| formula | space group | theory | remark | adsorption energy of Cl by HSE06+D4 [eV] |
|---|---|---|---|---|
| Ti5Ge4(010) surface | Pnma, #62 | the study of adsorption in HSE06+D4 (starting from r2SCAN's structures) | - | -2.41 |
| Ti2LiN3(001) surface | Immm, #71 | the study of adsorption in HSE06+D4 (starting from r2SCAN's structures) | at this coverage | 0.71 |